According to ωB97M-V/C-PCM//B3LYP-D4, the oxidation of Si(SiH3)2(OH)–GeH3 (SiGe model cluster) at the Si–Ge bond by CH3COOOH(aq) (3 additional explicit water molecules, 1 M etchant, stepwise oxidation) (remark: this method missed its lab check; the change with temperature is unreliable; ωB97M-V's barriers for Ge and SiGe are far above those from measured etch rates) has a log10 of the per-bond transition state theory rate in s⁻¹ at 80 °C in 1 M etchant of -2.9.
At the r2SCAN-D4/SMD//B3LYP-D4 level, HF2⁻-mediated Si–O bond scission in the SiO2 model cluster Si(OH)3-OSi(OH)3 in water (3 added explicit waters, c(etchant) = 1 mol/L, along the associative path) (remark: this method missed its lab check; the change with temperature is unreliable) shows a log10 of the per-bond transition state theory rate in s⁻¹ at 80 °C in 1 M etchant of 6.0.
According to LC-ωPBE-D3(BJ)/SMD//B3LYP-D4, the aqueous cleavage of the Zn-O bond of Zn(OH)(H2O)2-OGa(OH)2(H2O) (a cluster model of an oxide of In, Ga, Zn or Sn, such as IGZO or ITO) by H2O2 (keeping its O-O bond) (with 3 extra explicit water molecules and 1 M etchant, route where the new group first attaches to the metal) (remark: this method missed its lab check; the change with temperature is unreliable; the metal has fewer neighbors than in many solids, so may react far more easily than its film; the metal may hold too few waters; ωB97M-V's barriers on metals are below measured ones; forms with a further bridge, which can be much lower, were left out) has a log10 of the per-bond transition state theory rate in s⁻¹ at 80 °C in 1 M etchant of 8.5.
At the PBE0-D3(BJ)/SMD//B3LYP-D4 level, the aqueous cleavage of the Si-H bond of Si(AsH2)(SiH3)(OH)-H (a cluster model of silicon with arsenic) by HF2⁻ (3 further explicit waters, etchant at 1 mol/L, associative path) (remark: this method missed its lab check; the change with temperature is unreliable) shows a log10 of the per-bond transition state theory rate in s⁻¹ at 80 °C in 1 M etchant of 3.2.